Compound	Symmetry	Method	Remark	Total magnetic moment per atom [μB/atom]
CaCo4Te4O12Cl2	C2/c	r²SCAN+U+rVV10	-	0.00
Ba8Sb4H2O	I4/mmm	DFT-r2SCAN	-	0.00
Fe3Sc2Si	P63/mmc	DFT-r2SCAN	-	0.00
TbThC	R3m	optB86b-vdW	4f moments left out; the magnetic order is undecided	0.15
Ru3Pt	P-6m2	DFT-r2SCAN	-	0.00
Th3N4	R-3m	DFT-r2SCAN	-	0.00
PbSc3	I4/mmm	DFT-r2SCAN	-	0.25
ThCu2Ge2	I4/mmm	DFT-r2SCAN	-	0.00
Fe2Ta4N	Fd-3m	DFT-r2SCAN	-	0.65
ZnMg2P2	P3m1	LAK	-	0.00
Cu2CoO4	Fd-3m	HSEsol	-	0.14
SnSr2	Pnma	DFT-r2SCAN	-	0.00